Simulation summary

| compound | symmetry | case | method | result |
|---|---|---|---|---|
| LiZrRhPb | No. 216 | temperature: 300, doping: 20 | r²SCAN | Nv*K* for electrons (n = 10²⁰ cm⁻³, T = 300 K) 3.5; ratio of the maximum n-type power factor along the best axis to the worst-axis power factor at the same carrier concentration and 300 K 1.0; Fermi surface complexity factor at 300 K for a hole concentration of 10²⁰ cm⁻³ 12.6; p-type PF_best/PF_worst at 300 K and the optimal doping for the best axis 1.0 |
| LiTaIr2 | Fm-3m | temperature: 300, doping: 20 | r²SCAN | Nv*K* for electrons (n = 10²⁰ cm⁻³, T = 300 K) 13.6; Fermi surface complexity factor at 300 K for a hole concentration of 10²⁰ cm⁻³ 8.6 |
| FrCs₄AgBi₂ | No. 166 | temperature: 300, doping: 20 | r²SCAN | Nv*K* for electrons (n = 10²⁰ cm⁻³, T = 300 K) 0.7; ratio of the maximum n-type power factor along the best axis to the worst-axis power factor at the same carrier concentration and 300 K 1.0; Fermi surface complexity factor at 300 K for a hole concentration of 10²⁰ cm⁻³ 2.7; p-type PF_best/PF_worst at 300 K and the optimal doping for the best axis 3.0 |